DFT results

Crystal, Symmetry, Method, Formation energy [eV/atom]
CsRb2Te2, Cmcm, r2SCAN+rVV10, -1.10
tetragonal WPt6Au, "P4/mmm, no. 123", DFT (r2SCAN), -0.17
monoclinic CaFe2AmO6, "P21, no. 4", r2SCAN+U, -2.44
monoclinic KSr2IO6, "P21/c, no. 14", DFT (r2SCAN), -1.94
orthorhombic Ca2Zn2Al, "Immm, no. 71", DFT (r2SCAN), -0.33
orthorhombic La3Ni2Pd2Si4, "Immm, no. 71", DFT (r2SCAN), -0.85
monoclinic SrMg2Si2, "P21/m, no. 11", DFT (r2SCAN), -0.34
monoclinic Hf5ZrN6, "C2/m, no. 12", DFT (r2SCAN), -1.89